DFT results

rMS-RPBEl gives the (100) surface of HfCuSiAs in P4/nmm (7.2 Å film) (remark: doubtful: it includes the strain energy of another functional's geometry) a specific surface energy of 1.6 J m-2. r2SCAN+D3(BJ) gives Cl$_{\mathrm{S}}$ (2-fold site) in SbAsS$_{3}$ in Pnma, #62 (substituted fraction x = 1/24) (remark: doubtful) an energy of substitution of -0.1 eV. DFT-HSE06 gives F substituting for O in CdPbO3 in R-3 (1 in 18) a theoretical max. energy gap near E$_{F}$ of 0.643 eV and a theoretical energy of the lowest unoccupied state relative to the highest occupied state of 0.000 eV. DFT-HSE06 gives P$_{\mathrm{Se}}$ in Ag$_{5}$Se in P$\bar{6}$2m, #189 (substituted fraction x = 1/6) a DOS within ~0.4 eV of E$_{F}$ of 0.168 states/eV per atom. BEEF-vdW predicts that Ni$_{\mathrm{Co}}$ in Co$_{8}$PdS$_{8}$ in I4/mmm, #139 (substituted fraction x = 1/16) (remark: doubtful: it includes the strain energy of another functional's geometry) has an energy of substitution of 0.1 eV. DFT-PBEsol predicts that neutral V$_{\mathrm{Hf}}$ in HfFe$_{4}$Pt in F$\bar{4}$3m, #216 (supercell of 24 atoms) has a DOS within ~0.4 eV of E$_{F}$ of 1.019 states/eV per atom, a spin polarization ratio near the Fermi energy of -18.08 % and a largest local magnetic moment (spin contribution) of 2.114 μB. PET-MAD-S 1.6 (machine-learned potential) predicts that Y$_{2}$Pd$_{5}$PtSi in Cm, #8 has an incompressibility of 139 GPa. DFT-r2SCAN predicts that neutral V$_{\mathrm{Ge}}$ (site 3 of 3) in SnGe in P$\bar{1}$, #2 (supercell of 24 atoms) has a DOS within ~0.4 eV of E$_{F}$ of 0.185 states/eV per atom. DFT-r2SCAN predicts that a neutral P vacancy (site 4 of 6) in In6AlP6Sb in R3m (42-atom cell, from the pure elements) (remark: doubtful) has a formation energy of 3.1 eV. DFT-r2SCAN predicts that an AuIn$_{2}$Sn$_{2}$Sb(11$\bar{2}$0) slab in R$\bar{3}$m, #166 (8.1 Å thick film) has a mean NN distance of 2.858 angstrom, a vertical distance between the film's topmost and bottommost nuclei of 7.028 angstrom and a min. internuclear distance of 2.666 angstrom. r2SCAN+SOC gives Sc$_{\mathrm{Hf}}$ (site 2 of 2) in Hf$_{2}$Ta$_{3}$VC$_{6}$ in P3m1, #156 (substituted fraction x = 1/8) (remark: doubtful: it includes the strain energy of another functional's geometry) an energy of substitution of 0.2 eV. r2SCAN+rVV10 predicts that Rh$_{3}$Sn$_{4}$ in C2/m, #12 (remark: doubtful: it includes the strain energy of another functional's geometry) has a ΔE$_{f}$ of -0.5 eV/atom. LDA+U gives a nanosheet of Mn$_{2}$NiO$_{8}$ in P$\bar{3}$, #147 (1-layer-thick film) a largest local magnetic moment (spin contribution) of 1.657 μB. DFT-r2SCAN predicts that a neutral Cd vacancy (site 3 of 3) in Cd5S3Se2 in C2 (30-atom cell) has an avg. 1NN radial relaxation around the defect (+ outward, − inward) of -0.074 angstrom and a maximum atomic displacement in the host lattice of 0.114 angstrom. DFT-PBEsol gives Ca$_{5}$Ir$_{3}$S$_{12}$ in P$\bar{6}$2m, #189 a mean atomic volume of 19 Å3/atom. DFT-r2SCAN predicts that MgScAu$_{2}$Si$_{2}$ in Amm2, #38 has an a-axis length of 6.904 angstrom, a b-axis length of 4.190 angstrom and a c-axis length of 7.253 angstrom.